PBEsol run on CoPdGe (#129), (100)-oriented surface, 7.1 Å film finished: density of states within about 0.2 eV of the Fermi level = 1.057 states/eV per atom, spin polarisation near the Fermi level = -59.92 %, largest spin moment on one atom = 1.025 μB
PBEsol run on RuSn2 (#140), (101)-oriented surface, 6.4 Å film finished: density of states within about 0.2 eV of the Fermi level = 0.701 states/eV per atom
vdW-DF-cx run on MoReS4 (Cm) finished: density of states within about 0.2 eV of the Fermi level = 0.439 states/eV per atom
BLYP run on ZrTiSi2 (#26), (010)-oriented surface, 10.3 Å film finished: density of states within about 0.2 eV of the Fermi level = 0.719 states/eV per atom
r²SCAN run on TiTaCN (R3m) finished: density of states within about 0.2 eV of the Fermi level = 0.317 states/eV per atom, mean Fermi velocity = 7.007 10⁵ m/s
r²SCAN+rVV10 run on LiSc (#123), (110)-oriented surface, 12.5 Å film finished: density of states within about 0.2 eV of the Fermi level = 1.216 states/eV per atom
WC run on ZrSi, (010)-oriented slab, about 8 Å thick, with Al for the outermost Si finished: density of states within about 0.2 eV of the Fermi level = 0.839 states/eV per atom
PBE run on WMo (#65), (010)-oriented surface, 9.0 Å film finished: density of states within about 0.2 eV of the Fermi level = 0.821 states/eV per atom
PBEsol run on In (#64) finished: density of states within about 0.2 eV of the Fermi level = 0.246 states/eV per atom, mean Fermi velocity = 7.480 10⁵ m/s
PBE run on W2Mo (Fmmm), (010) surface, 11.1 Å film finished: density of states within about 0.2 eV of the Fermi level = 0.680 states/eV per atom
PW91 run on L12 NbZn3 finished: density of states within about 0.2 eV of the Fermi level = 0.354 states/eV per atom, mean Fermi velocity = 5.400 10⁵ m/s
PBE run on α-Sc, (0001)-oriented surface, 15.3 Å film finished: density of states within about 0.2 eV of the Fermi level = 2.376 states/eV per atom